Computed values

PBEsol at r2SCAN's lattice run on ZB gallium arsenide, nitrogen-tin pair (N_{As}–Sn_{Ga}), C3v-symmetric defect, net charge 0 finished: mean distance from N to 3 Ga neighbours (for the defect's N, 64-site cell, one k-point) = 2.045 Å